Task: estimate the PBEsol result for MgNi₄O₈ (space group R3̄m).
Answer: highest spin moment of any atom 1.506 Bohr magnetons